crystal	space group	method	result
Cr3Ni5	Cmmm	DFT (r2SCAN)	mean Bader charge (Cr) 0.66 e; mean Bader charge (Ni) -0.40 e
Hf2FeCo	P4/mmm	DFT (r2SCAN)	mean Bader charge (Hf) 1.32 e; mean Bader charge (Fe) -1.30 e; mean Bader charge (Co) -1.35 e